Simulation summary

Cd3SSeTe in Imm2 by Stillinger-Weber (force field) -> lowest optical phonon frequency at Γ (imaginary shown as negative) 74.22 1/cm
Ga2GeSnSr3 in #44 by PET-OMat-S (machine-learned potential) -> lowest optical phonon frequency at Γ (imaginary shown as negative) 36.88 1/cm
Cd2Pb3VZn in #12 by DFT (PBEsol) (remark: not the ground state) -> lowest optical phonon frequency at Γ (imaginary shown as negative) -34.06 1/cm
B4NP2As in P3m1 by GFN1-xTB (tight binding) -> lowest optical phonon frequency at Γ (imaginary shown as negative) 115.0 1/cm
C10H4Cl5NO2S in P-1, -2% uniaxial strain along [001] by r²SCAN+D3(BJ) -> lowest optical phonon frequency at Γ (imaginary shown as negative) 32.95 1/cm
GaPdSc in #194 by SevenNet-l3i5 (machine-learned potential) -> lowest optical phonon frequency at Γ (imaginary shown as negative) -25.24 1/cm
ordered Hf0.5Ti0.5VSi2 in #47 by MACE-MPA-0 (machine-learned potential) -> lowest optical phonon frequency at Γ (imaginary shown as negative) 44.30 1/cm
Cr2W5 in C2/m by MACE-MPA-0 (machine-learned potential) -> lowest optical phonon frequency at Γ (imaginary shown as negative) 103.2 1/cm
Be5Cd3Se4Te4 in #160 by PET-OMat-S (machine-learned potential) -> lowest optical phonon frequency at Γ (imaginary shown as negative) 21.01 1/cm
Cd5S5TeZn in #156 by MACE-MPA-0 (machine-learned potential) -> lowest optical phonon frequency at Γ (imaginary shown as negative) 20.73 1/cm
Ag3Cd2BiO6 in C2/m by DFT (PBEsol) -> lowest optical phonon frequency at Γ (imaginary shown as negative) 31.45 1/cm
AlNiZn2 in #194 by PET-OMat-S (machine-learned potential) -> lowest optical phonon frequency at Γ (imaginary shown as negative) 83.01 1/cm
AuH in #186 by r2SCAN meta-GGA (remark: doubtful) -> lowest optical phonon frequency at Γ (imaginary shown as negative) -95.08 1/cm
Na2S4SbSc in #10 by PET-OMat-S (machine-learned potential) -> lowest optical phonon frequency at Γ (imaginary shown as negative) 76.66 1/cm
BiTh in #166, +1% strain applied along the [0001] axis by DFT (PBEsol) -> lowest optical phonon frequency at Γ (imaginary shown as negative) 47.64 1/cm
Zr8SiC3 in R-3m by SevenNet-l3i5 (machine-learned potential) -> lowest optical phonon frequency at Γ (imaginary shown as negative) 108.7 1/cm
silicon in #12, (010)-plane biaxial strain: +1.2% by GFN1-xTB (tight binding) -> lowest optical phonon frequency at Γ (imaginary shown as negative) 93.12 1/cm
La3Ta2N5O2 in I4/mmm by MACE-MPA-0 (machine-learned potential) -> lowest optical phonon frequency at Γ (imaginary shown as negative) -42.85 1/cm
Cu3W13 in #38 by EAM (force field) -> lowest optical phonon frequency at Γ (imaginary shown as negative) 103.6 1/cm
Sc2CoGa in P4/mmm by DFT (PBEsol) -> lowest optical phonon frequency at Γ (imaginary shown as negative) 130.9 1/cm
GeTi4C4Sn in I-4 by MACE-MPA-0 (machine-learned potential) -> lowest optical phonon frequency at Γ (imaginary shown as negative) 76.09 1/cm
C3In2Zr5 in #166 by PET-OMAD-S (machine-learned potential) -> lowest optical phonon frequency at Γ (imaginary shown as negative) 51.40 1/cm
Pd2Sn3 in #194 by HSE06 hybrid DFT -> lowest optical phonon frequency at Γ (imaginary shown as negative) 42.52 1/cm
SiTaZr in #189 by HSE06 hybrid DFT -> lowest optical phonon frequency at Γ (imaginary shown as negative) -166.8 1/cm
Ga2AsBi in I-42d by DFT (PBEsol) -> lowest optical phonon frequency at Γ (imaginary shown as negative) 43.91 1/cm
Ag2SiTe4Zn in #82 by DFT (PBEsol) -> lowest optical phonon frequency at Γ (imaginary shown as negative) 29.31 1/cm
AlCaIn2Mn in #123 by PET-OMat-S (machine-learned potential) (remark: not the ground state) -> lowest optical phonon frequency at Γ (imaginary shown as negative) 45.08 1/cm
AgNi3Sn3 in #8 by PET-OMat-S (machine-learned potential) -> lowest optical phonon frequency at Γ (imaginary shown as negative) 77.65 1/cm
Fe3Mn2Ni3Pt4 in #10 by PET-OMat-S (machine-learned potential) (remark: not the ground state) -> lowest optical phonon frequency at Γ (imaginary shown as negative) 66.06 1/cm
AgSSeY in #4 by MACE-MPA-0 (machine-learned potential) -> lowest optical phonon frequency at Γ (imaginary shown as negative) 44.68 1/cm
AgNb6Pd3 in #38 by PET-OMat-S (machine-learned potential) -> lowest optical phonon frequency at Γ (imaginary shown as negative) 55.83 1/cm
NiPt7 in #225 by DFT (PBEsol) -> lowest optical phonon frequency at Γ (imaginary shown as negative) 82.27 1/cm